formula  space group  case  functional  remark  result  experimental value
stishovite (silica)  P4₂/mnm, no. 136  neutral Si monovacancy, 24-atom host supercell, Si-rich regime  r²SCAN  -  formation energy 15.0 eV  -
6R-calcium disilicide  R3̄m, no. 166  Cd replacing Ca, site fraction 1/8  PBEsol  doubtful: it includes the strain energy of another functional's geometry  ΔE_sub 2.3 eV  -
Al₂In₂GaP₅  Pm, no. 6  -  MACE-MPA-0+D3(BJ) (machine-learned potential)  -  V/N 22 Å^3/atom  -
NiSb2  Pnnm  -  PBEsol  -  formation enthalpy -0.2 eV/atom  formation enthalpy = -74.1 kJ/mol, or -0.256 eV/atom (ε)
MgTa2O6  P42/mnm  (001) surface, 18.4 Å film  HSE06@PBE  -  CBM depth below vacuum 4.1 eV  -
Cu₃Ir  Pm3̄m, no. 221  -  PBEsol  -  density 13.11 g/cc; average nearest-neighbor distance 2.578 Å; a-axis lattice constant 3.646 Å; average distance from Ir to its 12 nearest neighbors 2.578 Å; average distance from Cu to its 12 nearest neighbors 2.578 Å  -
Al₂NP  P3m1, no. 156  (112̄0) surface, film 12.2 angstroms in thickness  r2SCAN+D4  -  CBM depth below vacuum 4.0 eV  -
Co₂FeAl  P4/mmm, no. 123  Ge replacing Al, 25% Ge-doped  RPBE  -  DOS within ~0.4 eV of EF 0.430 states/eV per atom; DOS spin polarization near EF -9.52 %; total spin magnetic moment of the cell 20.89 μB; highest spin magnetic moment among all atomic sites 2.906 μB  -
TiMo  Cmmm, no. 65  (100) surface, film 4.7 angstroms in thickness  r²SCAN  -  DOS within ~0.2 eV of EF 1.179 states/eV per atom  -
Pb₄SnTeS₄  Cm, no. 8  -  MACE-MPA-0 (machine-learned potential)  -  V/N 29 Å^3/atom  -
NbVAsP  Imm2  (100) surface, 6.6 Å film  PBE  -  E_surf 2.2 J/m²  -
Ge₃Hf₂SiN₈  C2, no. 5  -  LDA  -  density 7.741 g/cc; average nearest-neighbor distance 1.834 Å; a-axis lattice constant 9.372 Å; b 7.077 Å; c-axis lattice parameter 5.937 Å; β (conventional cell) 128.8 deg  -